Simulation summary

gaseous NbCl5(CO)⁻ (doublet, anion of: carbonylpentachloroniobium) was studied in ωB97X-D3(BJ), where its max. bond angle Cl-Nb-Cl equals 176 °.